DFT results

At the r2SCAN+rVV10 level, orthorhombic K2MnTe2 [Ibam, #72] shows an E_f of -1.07 eV/atom.